Computed values

| Formula | Symmetry | Case | Functional | Remark | ⁶⁹Ga isotropic hyperfine coupling [MHz] | b(⁶⁹Ga) (axial hf term, A∥ = a + 2b) [MHz] |
|---|---|---|---|---|---|---|
| wurtzite gallium(III) nitride | - | zinc-manganese pair (ZnGa–MnGa), charge 0, spin 3/2, about Cs symmetry, nucleus: Ga with 4 N at 1.94 to 1.95 Å, 3.22 Å from the atom with the most spin, mean of 2 alike | r2SCAN on HSE06 geometries | the isotropic part lacks core polarization; in a test radical the isotropic part was over 25% off the all-electron value | 22.2 | 1.71 |
| beta-gallium(III) oxide | C2/m | lithium-beryllium pair (Liᵢ–Be_Ga), charge +1, spin 1/2, on the Ga site with 4 O at a mean 1.84 Å, about Cs symmetry, nucleus: Ga with 6 O at 1.91 to 2.08 Å, 2.08 Å from the atom with the most spin, mean of 2 alike | r2SCAN on HSE06 geometries | the isotropic part lacks core polarization; in a test radical the isotropic part was over 25% off the all-electron value | -55.7 | 0.50 |
| zinc-blende GaAs | F-43m | Ga on As's site next to Si on As's site, charge +1, spin 1, about Cs symmetry, nucleus: Ga with 3 As at 2.43 to 2.46 Å and 1 Ga at 2.58 Å, 2.58 Å from the atom with the most spin | r2SCAN on HSE06 geometries | the ground state is unsure; the isotropic part lacks core polarization; in a test radical the isotropic part was over 25% off the all-electron value | 40.8 | 21.6 |
| zinc-blende gallium(III) phosphide | F-43m | tin dopant on a phosphorus site (SnP), charge +1, spin 1, about C3v symmetry, nucleus: Ga with 3 P at 2.32 to 2.34 Å and 1 Sn at 2.64 Å, 2.64 Å from the atom with the most spin, mean of 3 alike | r2SCAN on HSE06 geometries | the ground state is unsure; the isotropic part lacks core polarization; in a test radical the isotropic part was over 25% off the all-electron value | -4.88 | 21.7 |